DFT results

1. tetragonal sodium octafluoroprotactinate(V) (I4/mmm), He_i[0] center, pure-element reservoirs, 24-atom supercell: DFT-PBEsol E_form 0.3 eV